DFT (r2SCAN) run on AsB₄Ga₂In₂P₇ [P1] (remark: doubtful: it includes the strain energy of another functional's geometry) finished: ΔE_mix vs. Cm InGaB₂As₄ and Cm InGaB₂P₄ = -6.738 meV per atom